First-principles data

Ru3PtAl4(11-20) surface (R-3m, rhombohedral), 10.5 Å thick film by r2SCAN+SOC (remark: doubtful: it includes the strain energy of another functional's geometry) => surface energy σ 2.41 J/m²
La2Au2Ga(100) surface (P4/mbm, tetragonal), 3.9 Å thick film by r²SCAN => surface energy σ 1.04 J/m²
Sc3Zn4Al2(010) surface (C2/m, monoclinic), 8.6 Å thick film by r²SCAN => surface energy σ 1.60 J/m²
ordered InGaS0.5Te2.5(010) surface (Cm, monoclinic), 6.2 Å thick film by HISS (remark: doubtful: it includes the strain energy of another functional's geometry) => surface energy σ 0.32 J/m²
Sr2Sb(100) surface (I4/mmm, tetragonal), 4.9 Å thick film by PBEsol => surface energy σ 0.43 J/m²
ordered Cd0.2Hg0.8Se0.8Te0.2(100) surface (I-4m2, tetragonal), 4.4 Å thick film by r²SCAN => surface energy σ 0.17 J/m²
Li2AcBS4(100) surface (I-42m, tetragonal), 15.8 Å thick film by r²SCAN => surface energy σ 0.76 J/m²
MnAu2Ga(110) surface (Fm-3m, cubic), 6.7 Å thick film by optPBE-vdW (remark: doubtful: it includes the strain energy of another functional's geometry) => surface energy σ 0.76 J/m²
MoSi2 (moly disilicide) (Pnma, orthorhombic), (001)-oriented surface, 8.4 Å thick film by HSE06 (remark: doubtful: it includes the strain energy of another functional's geometry) => surface energy σ 2.91 J/m²
BaSrCdAs2 (Cmc21), (100) surface, 9.0 Å film by HSEsol (remark: doubtful: it includes the strain energy of another functional's geometry) => surface energy σ 0.86 J/m²
Cu2ZnBr4 (I-42m), (101) surface, 10.0 Å film by MACE-MPA-0 (machine-learned potential) => surface energy σ 0.04 J/m²
Nb2V3Mo2(0001) surface (R-3m, rhombohedral), 6.2 Å thick film by SevenNet-0 (machine-learned potential) => surface energy σ 3.10 J/m²
Co3PdNi2(11-20) surface (P3m1, trigonal), 6.3 Å thick film by HSE06 (remark: doubtful: it includes the strain energy of another functional's geometry) => surface energy σ 1.21 J/m²
Pt4Pd3(010) surface (Immm, orthorhombic), 3.9 Å thick film by EAM (force field) => surface energy σ 2.12 J/m²
CaIrB(100) surface (C2/m, monoclinic), 10.5 Å thick film by r2SCAN+SOC (remark: doubtful: it includes the strain energy of another functional's geometry) => surface energy σ 1.91 J/m²
In2AlSb3(100) surface (Pmmn, orthorhombic), 10.0 Å thick film by PET-MAD-S 1.6 (machine-learned potential) => surface energy σ 0.34 J/m²
Tl4ZrTe4(110) surface (C2/m, monoclinic), 4.0 Å thick film by LDA (remark: doubtful: it includes the strain energy of another functional's geometry) => surface energy σ 0.45 J/m²
CaTaGe(101) surface (P4/nmm, tetragonal), 7.2 Å thick film by PET-OMat-S (machine-learned potential) => surface energy σ 1.45 J/m²
LiPdH(110) surface (P4/mmm, tetragonal), 3.9 Å thick film by WC (remark: doubtful: it includes the strain energy of another functional's geometry) => surface energy σ 1.21 J/m²
LaO3(100) surface (Cmcm, orthorhombic), 10.1 Å thick film by SevenNet-0 (machine-learned potential) => surface energy σ 0.79 J/m²
Mn2B (dimanganese boride) (Fddd, orthorhombic), (010)-oriented surface, 5.3 Å thick film by r2SCAN+rVV10 (remark: doubtful: it includes the strain energy of another functional's geometry) => surface energy σ 2.68 J/m²
ZrW4Mo5(101) surface (P4/mmm, tetragonal), 6.2 Å thick film by rev-vdW-DF2 (remark: doubtful: it includes the strain energy of another functional's geometry) => surface energy σ 3.60 J/m²
VCoNi2Si5(100) surface (Imm2, orthorhombic), 7.6 Å thick film by vdW-DF3-opt1 (remark: doubtful: it includes the strain energy of another functional's geometry) => surface energy σ 1.84 J/m²
ordered Ca3Ga0.5Al0.5(100) surface (I4/mmm, tetragonal), 10.5 Å thick film by vdW-DF-cx (remark: doubtful: it includes the strain energy of another functional's geometry) => surface energy σ 0.78 J/m²
ZrCoNiZn(110) surface (F-43m, cubic), 8.5 Å thick film by PBEsol => surface energy σ 1.86 J/m²
SrScP(100) surface (P4/nmm, tetragonal), 22.9 Å thick film by MS1 (remark: doubtful: it includes the strain energy of another functional's geometry) => surface energy σ 0.77 J/m²
Ag2Al(100) surface (C2/c, monoclinic), 10.6 Å thick film by PBEsol => surface energy σ 1.21 J/m²
In3Al2As4Sb (Imm2), (010) surface, 6.4 Å film by HSE06 => surface energy σ 0.64 J/m²
ordered PbSn2S1.5Se1.5(10-10) surface (P-3m1, trigonal), 3.6 Å thick film by r2SCAN+rVV10 => surface energy σ 0.48 J/m²
Sr3Mg2Au3Sn(010) surface (Amm2, orthorhombic), 13.5 Å thick film by PET-OMAD-S (machine-learned potential) => surface energy σ 0.71 J/m²
ordered Mg0.2Cd0.4Hg0.4Se(100) surface (I-4m2, tetragonal), 8.6 Å thick film by MACE-MPA-0 (machine-learned potential) => surface energy σ 0.23 J/m²
Sc5Bi4Te(110) surface (I4/m, tetragonal), 13.2 Å thick film by r²SCAN => surface energy σ 0.79 J/m²